When the band of the O-H stretch of OH bonded to Hf and Si (one mode per cell) at the reacting site before the step Hf-O-H* + InMe3 → Hf-O-InMe2* + CH4 (earlier: HfCl4 binds at O-H and loses Cl as HCl, then H2O replaces the grafted group's Cl with OH, releasing HCl (three times)) on hydroxylated α-cristobalite SiO2(101) (single silanols, 4.9 OH/nm²) (1.6 nm² per periodic cell) is calculated with rev-vdW-DF2 (remark: such values missed their lab check in r2SCAN+rVV10), the harmonic wavenumber is 3574 cm-1.